{"compound": "As₇Mn₁₂Sr₂", "space_group": "P6̄", "method": "r2SCAN", "net magnetic moment μ [μB/atom]": 0.0}
{"compound": "LiO₄RbSe", "space_group": "P6₃", "method": "r2SCAN", "theoretical bandgap energy [eV]": 4.8}
{"compound": "O₂₄P₆Ti₄V", "space_group": "R3̄", "method": "HSE06", "theoretical minimum vertical gap between the valence and conduction bands [eV]": 2.23}
{"compound": "Ag₄Ba₃La", "space_group": "Pm", "method": "r2SCAN", "incompressibility [GPa]": 28}
{"compound": "BaGa₂Rh", "space_group": "Pmmn", "method": "r2SCAN", "unscreened plasma energy of the conduction electrons [eV]": 3.75, "smallest eigenvalue of the unscreened plasma frequency tensor [eV]": 2.06, "lowest plasmon frequency [eV]": 11.46, "negative of the ratio of the real to the imaginary part of the permittivity at 633 nm": 0.14, "solar absorptance αs (opaque) [%]": 43, "luminous transmittance T_lum for a 10 nm thin film [%]": 37}
{"compound": "CoMo₄V₅", "space_group": "P4/mmm", "method": "r2SCAN", "Bader volume averaged over V sites [Å³]": 10.6, "Bader volume averaged over Mo sites [Å³]": 17.6, "Bader volume averaged over Co sites [Å³]": 15.0}
{"compound": "AgCs₂I₃", "space_group": "Pnma", "method": "r2SCAN+rVV10", "ΔHf [eV/atom]": -1.3}
{"compound": "SrCuCmS₃", "space_group": "Cmcm", "method": "r2SCAN", "main component Vzz of the EFG tensor at Sr [×10²¹ V/m²]": 2.70, "quadrupole asymmetry parameter for strontium": 1, "Sr quadrupolar coupling constant CQ (absolute value) [MHz]": 19.9, "maximum strontium nuclear quadrupole resonance (NQR) frequency [MHz]": 3.04, "main component Vzz of the EFG tensor at Cu [×10²¹ V/m²]": -1.36, "quadrupole asymmetry parameter for copper": 0.83}